According to r²SCAN+rVV10, Fm-3m ErAs(100) on Pnnm FeP2(101) has a minimum atom–atom distance between film and substrate of 2.44 Å and an interface dipole of -0.592 eV.